Computed values

With B3LYP-D4/C-PCM with 12 explicit outer waters, we obtain for the monocation [Fe(C6H5O2)(H2O)4]⁺ in water solution (octahedral, quintet, ligand bound by 1 phenolic O and 1 phenolic OH, protonated at coordinated phenolic O; ligand, in any protonation state: catecholate) a mean Fe–O bond length to the ligand's phenol group of 2.055 Å, a mean bond length from Fe to the ligand's phenolic OH of 2.244 Å, a mean iron–oxygen distance for inner-sphere water ligands of 2.182 Å, a number of H-bonds donated to outer-shell waters of 9 and a number of hydrogen bonds donated to the solute by outer-shell water molecules of 5.